formula; symmetry; method; computed VBM–CBM gap [eV]
HgZnGeS4; I-4; r²SCAN; 1.75
TlBi(SeO₄)₂; R-3; HSE; 4.60